We ran PET-OMat-S (machine-learned potential) on CoRuSi4 (space group No. 166) and found that its isotropic shear modulus μ (Hill approximation) is 44.68 GPa, its modulus of elasticity (Hill average) is 122.5 GPa, its elastic stiffness coefficient c11 is 202.6 GPa, its elastic stiffness coefficient c12 is 118.4 GPa, its elastic stiffness coefficient c13 is 143.7 GPa and its elastic stiffness coefficient c33 is 221.6 GPa.
We ran r²SCAN on Ga2AlSbAs2 (space group Pm) and found that its formation enthalpy is -0.40 eV per atom.